Computed values

α-cristobalite SiO2(101) with 4.9 single silanols per nm², O atom (in Cl3H2HfO3Zr; bonded to H and Zr; accepting an H bond from O) of the adsorbed product of the step Zr-O-H* + HfCl4 → Zr-O-HfCl3* + HCl (earlier: ZrCl4 binds at O-H and loses Cl as HCl, then H2O replaces the grafted group's Cl with OH, releasing HCl (three times)), coverage 0.61 per nm² by HSE06 ΔSCF on r²SCAN+rVV10 geometries (remark: its lab check passed, but had no case like this; the product may have lower forms) → O 1s core ionization energy (relative to the vacuum level of the surface with no adsorbate, calibrated using one experimental peak) 538.09 eV, O 1s chemical shift referenced to the substrate's own O 1s line 0.14 eV